First-principles data

r²SCAN with HSE06 band edges gives the fluorine interstitial in zircon (ZrSiO4) (remark: a lower state may be missing; the host's gap may be too narrow; the carriers probably lie mostly on the host's atoms; the guest may have taken a host atom's site) a transition level above valence band (+1/-1) of 1.99 eV and a transition level below conduction band (+1/-1) of 4.46 eV.
r2SCAN meta-GGA gives a pair made of germanium at the silicon position and the hydrogen interstitial in low quartz (silicon dioxide) (net spin 0 μB at charge +1 and 1 μB at charge 0) (remark: it has rearranged away from the named sites; one charge is never the lowest (negative U); this method missed its lab check) a transition level above valence band (+1/0) of 3.96 eV and a transition level below conduction band (+1/0) of 2.64 eV.
rev-vdW-DF2 gives Bi on B's site beside a vacancy of N in free-standing monolayer h-BN (remark: such values missed their lab check) a transition level above valence band (+1/0) of 1.03 eV, a transition level relative to the vacuum level (+1/0) of -4.94 eV, a transition level above valence band (0/-1) of 2.98 eV and a transition level relative to the vacuum level (0/-1) of -2.99 eV.
HSE06 hybrid DFT gives a pair made of boron at the aluminum position and zirconium at the aluminum position in wurtzite aluminium nitride (in its lowest form at each charge) (remark: its two charges lie on unlike sites or axes; not checked against measurements) a transition level above valence band (0/-1) of 5.02 eV, a pressure coefficient of the transition level's height above the valence band (0/-1) of 36 meV/GPa and a pressure coefficient of the transition level's depth below the conduction band (0/-1) of 8 meV/GPa.